We ran r²SCAN on r²SCAN+rVV10 geometries on an F atom (bonded to 3 La of the surface) of reacted ClF3 (split into ClF2 (on La) and F (on La)) on (0001) face of hexagonal-phase La₂O₃ after hydroxylation, with OH at an areal density of 10.0 nm⁻² (at a coverage of 0.83/nm²) (remark: one of several forms of this termination; the surface is metastable, as it has a lower form; other products may be lower; a little less sure, as it converged slowly) and found that its Bader charge of F (with the core hole, counting its charge) is -0.04 e and its adsorbate's gain of Bader electrons with the core hole (which overstates the charge transfer) is 0.20.
When an F atom (in F4W; bonded to W, and to Ta of the surface; one of 3 alike) of reacted WF6 (split into F4W (on Ta) and 2 × F (on Ta)) on bare Ta(110) (coverage 0.81 per nm²) is calculated with r²SCAN on r²SCAN+rVV10 geometries (remark: other products may be lower), the Bader charge of F (ground state) is -0.72 e, the Bader charge of F (with the core hole, counting its charge) is -0.05 e and the adsorbate's gain of Bader electrons with the core hole (which overstates the charge transfer) is 0.65.
When an F atom (bonded to 2 Hf of the surface) of reacted ClF3 (split into ClF2 (on Hf) and F (on Hf)) on amorphous HfO₂ bearing 6.7 fluorine atoms per square nanometer (at a coverage of 0.84/nm²) is calculated with r²SCAN on r²SCAN+rVV10 geometries (remark: one small patch, and a learned potential made the glass; the surface is metastable, as it has a lower form; other products may be lower), the Bader charge of F (ground state) is -0.75 e, the Bader charge of F (with the core hole, counting its charge) is -0.01 e and the adsorbate's gain of Bader electrons with the core hole (which overstates the charge transfer) is 0.25.
When fluorine at an interstitial site in Re (rhenium) in No. 194 (most stable position, F coordination: 4 Re) is calculated with r²SCAN, the Bader charge of F is -0.76 e and the Bader volume of F is 6.9 Å³.
When an F atom (in F5W; bonded to W; accepting an H bond from O; one of 4 alike) of the adsorbed product of the step O-H* + WF6 → O-WF5* + HF on hydroxylated wurtzite ZnO(10-10), with 3.0 terminal OH, 3.0 bridging OH and 3.0 H2O per nm² (coverage 0.75 per nm²) is calculated with r²SCAN on r²SCAN+rVV10 geometries (remark: the product may have lower forms), the Bader charge of F (ground state) is -0.66 e and the range of the initial-state F 1s shifts over the like atoms (highest less lowest) is 0.47 eV.
When F bound to the Ti vacancy in AlTi₂N in No. 194 (fluorine with 1 Al and 2 Ti in its coordination shell) is calculated with r²SCAN, the Bader charge of F is -0.93 e and the Bader volume of F is 10.9 Å³.
When a substitutional zirconium impurity at the indium site adjacent to fluorine at an interstitial site in bixbyite indium(III) oxide in No. 206 (charge 0, on the In site with 6 O at 2.13 to 2.23 Å, atom: F with 1 Zr at 2.12 Å, 3 In at 2.21 to 2.73 Å and 6 O at 2.36 to 2.68 Å, part of the defect) is calculated with r²SCAN, the Bader charge of F (ground state) is -0.79 e.
When a substitutional fluorine impurity at the oxygen site adjacent to a substitutional zirconium impurity at the yttrium site in cubic yttria in No. 206 (charge 0, on the Y site with 6 O at 2.25 to 2.33 Å, atom: F with 3 Y at 2.25 to 2.38 Å and 2 O at 2.80 to 2.86 Å, part of the defect) is calculated with r²SCAN, the Bader charge of F (ground state) is -0.86 e.
When an F atom (in F5Mo; bonded to Mo; one of 5 alike) of the adsorbed product of the step MoF6 → MoF5* + F* on uncovered (111) face of platinum (at a coverage of 0.94/nm²) is calculated with r²SCAN on r²SCAN+rVV10 geometries (remark: the program warned about the relaxation's electronic state; the product may have lower forms), the Bader charge of F (ground state) is -0.52 e and the range of the initial-state F 1s shifts over the like atoms (highest less lowest) is 0.19 eV.
When an F atom (bonded to Ti) of intact adsorbed TiF4 on bare Ru(0001) (coverage 0.99 per nm²) is calculated with r²SCAN on r²SCAN+rVV10 geometries, the Bader charge of F (ground state) is -0.63 e, the Bader charge of F (with the core hole, counting its charge) is 0.03 e and the adsorbate's gain of Bader electrons with the core hole (which overstates the charge transfer) is 0.64.
We ran r²SCAN on a substitutional titanium impurity at the silicon site adjacent to fluorine at an interstitial site in 4H-silicon carbide in No. 186 (4H polytype, charge +1, on the Si site with 4 C at 1.88 to 1.89 Å, atom: F with 1 C at 1.45 Å and 1 Ti at 1.86 Å, part of the defect) and found that its Bader charge of F (ground state) is -0.71 e.
When a substitutional fluorine impurity at the tellurium site adjacent to the cadmium vacancy in CdTe (cadmium telluride) (charge -1, atom: F with 2 Cd at 2.21 to 2.22 Å, part of the defect) is calculated with r²SCAN, the Bader charge of F (ground state) is -0.78 e.